Calculated properties

According to GGA-PBE, monoclinic As1 Fe2 S2 Sb1 (Pc) has an elastic Debye temperature of 513.9 K.